At the r2SCAN level, monoclinic Sc6NiGa3 in P21/m, monoclinic shows a Ga 4p orbital occupancy per atom of 2.6 and a barycentre of the filled part of the Ga 4p band referenced to the Fermi energy of -2.19 eV. According to r2SCAN+rVV10, trigonal CsAgAl2Cl8 in P-3, trigonal has a Cs 5p orbital occupancy per atom of 6.0, a cesium 5p band centre (filled states only, valence band top at zero) of -6.66 eV, an Ag 4d orbital occupancy per atom of 9.9, a silver 4d band centre (filled states only, valence band top at zero) of -1.30 eV, an Al 3p orbital occupancy per atom of 1.5 and a Cl 3p orbital occupancy per atom of 5.5. At the r2SCAN level, rhombohedral Ni6ZnP in R-3m, rhombohedral shows a Ni 3d orbital occupancy per atom of 8.9, a barycentre of the filled part of the Ni 3d band referenced to the Fermi energy of -2.07 eV, a Zn 3d orbital occupancy per atom of 10, a barycentre of the filled part of the Zn 3d band referenced to the Fermi energy of -7.32 eV, a P 3p orbital occupancy per atom of 3.8 and a barycentre of the filled part of the P 3p band referenced to the Fermi energy of -5.91 eV. According to r2SCAN, rhombohedral SrCu2Zn in R3m, rhombohedral has a Cu 3d orbital occupancy per atom of 9.8, a barycentre of the filled part of the Cu 3d band referenced to the Fermi energy of -3.10 eV, a Zn 3d orbital occupancy per atom of 10 and a barycentre of the filled part of the Zn 3d band referenced to the Fermi energy of -7.56 eV. At the r2SCAN level, monoclinic K2NHS2O7 in P21/c, monoclinic shows a S 3p orbital occupancy per atom of 1.3, a sulfur 3p band centre (filled states only, valence band top at zero) of -5.89 eV, an O 2p orbital occupancy per atom of 4.8 and an oxygen 2p band centre (filled states only, valence band top at zero) of -2.74 eV. According to r2SCAN, LaRuF6 in Fm-3m has a F 2p orbital occupancy per atom of 5.5 and a fluorine 2p band centre (filled states only, valence band top at zero) of -5.38 eV. At the r2SCAN level, orthorhombic La2CuN in Cmcm, orthorhombic shows a N 2p orbital occupancy per atom of 3.9 and a barycentre of the filled part of the N 2p band referenced to the Fermi energy of -2.79 eV. According to r2SCAN, orthorhombic LaCu3Si in Cmcm, orthorhombic has a Si 3p orbital occupancy per atom of 3.4 and a barycentre of the filled part of the Si 3p band referenced to the Fermi energy of -2.77 eV. According to r2SCAN, monoclinic La3Au3Al in C2/m, monoclinic has a La 5d orbital occupancy per atom of 2.2, a barycentre of the filled part of the La 5d band referenced to the Fermi energy of -2.12 eV, a La 4f orbital occupancy per atom of 0.2, a barycentre of the filled part of the La 4f band referenced to the Fermi energy of -1.96 eV, an Au 5d orbital occupancy per atom of 9.5 and a barycentre of the filled part of the Au 5d band referenced to the Fermi energy of -5.08 eV. At the r2SCAN+U level, Ba2LaMoO6 in C2/m shows a Ba 5p orbital occupancy per atom of 5.9, a barium 5p band centre (filled states only, valence band top at zero) of -12.39 eV, a La 5d orbital occupancy per atom of 1.3, a lanthanum 5d band centre (filled states only, valence band top at zero) of -3.64 eV, a La 4f orbital occupancy per atom of 0.3 and a lanthanum 4f band centre (filled states only, valence band top at zero) of -2.71 eV. According to r2SCAN+U, monoclinic MnIn2F8 in C2/m, monoclinic has a F 2p orbital occupancy per atom of 5.6 and a fluorine 2p band centre (filled states only, valence band top at zero) of -4.32 eV. According to r2SCAN, SrYIr4 in F-43m has an Y 4d orbital occupancy per atom of 2.1, a barycentre of the filled part of the Y 4d band referenced to the Fermi energy of -2.79 eV, an Ir 5d orbital occupancy per atom of 8.1 and a barycentre of the filled part of the Ir 5d band referenced to the Fermi energy of -2.72 eV. At the r2SCAN+rVV10 level, trigonal CaSb4Te7 in P-3m1, trigonal shows a Sb 5s orbital occupancy per atom of 1.9, an antimony 5s band centre (filled states only, valence band top at zero) of -9.06 eV, a Sb 5p orbital occupancy per atom of 2.7, a Te 5s orbital occupancy per atom of 1.9, a tellurium 5s band centre (filled states only, valence band top at zero) of -11.24 eV and a Te 5p orbital occupancy per atom of 4.4. At the r2SCAN+rVV10 level, monoclinic C6H6BrNO in P21/c, monoclinic shows a N 2p orbital occupancy per atom of 2.5, a nitrogen 2p band centre (filled states only, valence band top at zero) of -7.00 eV, a Br 4p orbital occupancy per atom of 5.0 and a bromine 4p band centre (filled states only, valence band top at zero) of -2.61 eV. According to r2SCAN, tetragonal NdPtSi in I41md, tetragonal has a Nd 5d orbital occupancy per atom of 2.1, a barycentre of the filled part of the Nd 5d band referenced to the Fermi energy of -2.64 eV, a Pt 5d orbital occupancy per atom of 9.0, a barycentre of the filled part of the Pt 5d band referenced to the Fermi energy of -3.87 eV, a Si 3p orbital occupancy per atom of 3.0 and a barycentre of the filled part of the Si 3p band referenced to the Fermi energy of -2.96 eV. At the r2SCAN level, orthorhombic ordered NiGe0.5Si0.5 in Pmn21, orthorhombic shows a Si 3p orbital occupancy per atom of 2.8 and a barycentre of the filled part of the Si 3p band referenced to the Fermi energy of -4.55 eV.